When a 3-atom Pd cluster on monolayer WSe2 (lowest form found, unreacted with the surface) is calculated with r2SCAN+rVV10 (remark: this method missed its lab check), the binding energy per atom against isolated adatoms (positive if bound) is 0.23 eV, the energy to detach one atom as an isolated adatom is 0.56 eV and the binding energy per atom against free atoms (positive if bound) is 2.48 eV.
We ran r2SCAN+rVV10 on a 5-atom Co cluster on bare Ti-terminated TiN(111) (most stable configuration found, no reaction with the surface) (remark: this method missed its lab check; the slab's magnetism may be an artefact) and found that its binding energy per atom against isolated adatoms (positive if bound) is 0.37 eV, its energy to detach one atom as an isolated adatom is 0.54 eV, its binding energy per atom against free atoms (positive if bound) is 4.54 eV and its energy to split into adsorbed clusters of 3 and 2 atoms is 0.77 eV.
When W3 adsorbed on NH2-terminated α-cristobalite SiO2(101) with 4.9 groups per nm² (most stable configuration found, no reaction with the surface) is calculated with rev-vdW-DF2 (remark: the same calculation in r2SCAN+rVV10 missed its lab check; may include a change of the surface itself; rests on an intact structure that is metastable against reacting with the surface; the surface is metastable, as it has a lower form), the binding energy per atom against isolated adatoms (positive if bound) is 3.13 eV and the energy to detach one atom as an isolated adatom is 4.78 eV.
We ran r2SCAN+rVV10 on 5-atom tungsten cluster on the (111) surface of iridium (most stable configuration found, no reaction with the surface) (remark: this method missed its lab check) and found that its binding energy per atom against isolated adatoms (positive if bound) is 0.34 eV, its energy to detach one atom as an isolated adatom is 0.76 eV, its energy per atom relative to the bulk metal is 1.35 eV, its binding energy per atom against free atoms (positive if bound) is 7.00 eV and its energy to split into adsorbed clusters of 3 and 2 atoms is 1.19 eV.
When a 6-atom Ir cluster on Pt(111) (lowest form found, unreacted with the surface) is calculated with RPBE (remark: the same calculation in r2SCAN+rVV10 missed its lab check), the binding energy per atom against isolated adatoms (positive if bound) is 1.01 eV, the energy to detach one atom as an isolated adatom is 1.65 eV, the energy per atom relative to the bulk metal is 1.21 eV, the binding energy per atom against free atoms (positive if bound) is 5.32 eV, the energy to split into adsorbed clusters of 4 and 2 atoms is 2.09 eV and the energy to split into adsorbed clusters of 3 and 3 atoms is 1.97 eV.
We ran RPBE on a supported Ir_2 cluster on bare RuO2(110) (most stable configuration found, no reaction with the surface) (remark: the same calculation in r2SCAN+rVV10 missed its lab check; rests on an intact structure that is metastable against reacting with the surface; the slab's magnetism may be an artefact) and found that its binding energy per atom against isolated adatoms (positive if bound) is 0.48 eV, its energy to detach one atom as an isolated adatom is 0.95 eV, its energy per atom relative to the bulk metal is 2.43 eV and its binding energy per atom against free atoms (positive if bound) is 4.10 eV.
When a supported Al_6 cluster on the θ-TaN(0001) surface with a complete NH layer in the next N positions (most stable configuration found, no reaction with the surface) is calculated with r2SCAN+rVV10 (remark: this method missed its lab check; the program warned about an electronic state; the slab's magnetism may be an artefact; an idealized termination), the binding energy per atom against isolated adatoms (positive if bound) is -0.66 eV, the energy to detach one atom as an isolated adatom is -0.86 eV, the energy per atom relative to the bulk metal is 0.40 eV, the binding energy per atom against free atoms (positive if bound) is 3.34 eV and the energy to split into adsorbed clusters of 3 and 3 atoms is -0.30 eV.
When Rh_2 cluster adsorbed on bare tetragonal W2N(001) adopting the β-Mo2N structure (minimum-energy geometry found, adsorbate–surface reaction allowed) is calculated with PBEsol (remark: the same calculation in r2SCAN+rVV10 missed its lab check; it reacts with the surface, and a lower structure may well be missing; the surface is metastable, as it has a lower form), the binding energy per atom against isolated adatoms (positive if bound) is 0.07 eV, the energy per atom relative to the bulk metal is -0.18 eV and the binding energy per atom against free atoms (positive if bound) is 6.86 eV.